Simulation summary

Task: estimate the HISS result for the (11-20) surface of Al5PSb4 in R3m (6.4 Å film).
Answer: IP 5.65 eV

Q: What does LDA give for an isolated sheet of Re2SSe3 in P-1 (2 monolayers)?
A: The IP is 5.50 eV.

Q: What does optB86b-vdW give for a 2D sheet of palladium(II) selenite in C2/m, No. 12 (3 ML)?
A: The IP is 5.17 eV.

Task: estimate the HSE06+D3 result for an isolated sheet of Re2STe3 in P-1 (1 ML).
Answer: IP 5.28 eV